DFT results

AgMn2PaO6 in R3 / r²SCAN+U / magnetic moment on the protactinium atom: 0.05 μB